Crystal; Space group; Theory; Spin magnetisation [T]
KGd(SeO4)2; P-3m1; r²SCAN + spin-orbit coupling; 0.38
AlMnCrTi; #216; r²SCAN + spin-orbit coupling; 0.52
ZnFe6Y12; #204; r²SCAN + spin-orbit coupling; 0.22
MnNi9Sb2; P4/mmm; r²SCAN + spin-orbit coupling; 0.50